First-principles data

A substitutional Sb impurity at the Sn site in SnSi3C2Ge2 (space group No. 156) (1 in every 4 substituted) was studied in GFN1-xTB (tight binding), where its density of states within about 0.4 eV of the Fermi level equals 0.165 states/eV per atom. Within DFT (LDA), Ag3NbS4 (space group No. 215) is found to have a formation energy of -0.52 eV per atom. NbWMo (space group P3m1) was studied in DFT-PBE, where its density of states within about 0.4 eV of the Fermi level equals 0.520 states/eV per atom. Sn3PbS4 (space group No. 221) was studied in DFT-PBEsol, where its longitudinal speed of sound in a polycrystal equals 4.209 km/s, its transverse speed of sound in a polycrystal equals 2.329 km/s and its elastic Debye temperature equals 267.3 K. A neutral Nb vacancy defect in BaSrNb2O6 (space group No. 225) (30-atom supercell, referenced to the pure elements) was studied in MACE-MPA-0 (machine-learned potential), where its formation energy equals 2.36 eV. A substitutional Al impurity at the Sn site in SiSn (space group No. 166) (Al doping level: 25%) was studied in DFT-PBE, where its density of states within about 0.4 eV of the Fermi level equals 0.231 states/eV per atom. orthorhombic Ag3Sn was studied in DFT-PBE, where its lattice constant a equals 4.889 Å, its lattice constant b equals 6.090 Å, its lattice constant c equals 5.219 Å, its density equals 9.454 g/cm³, its mean distance to the nearest neighbour equals 2.980 Å and its shortest distance between two atoms equals 2.973 Å. As measured, it has a = 2.99, c = 4.81 Å (on the paper's own axes) and a density of 9.83 g/cm³ (aged filings). a CuO(101) slab (space group No. 131) (5.0-Å-thick slab) was studied in DFT-PBEsol, where its surface energy equals 0.61 J/m².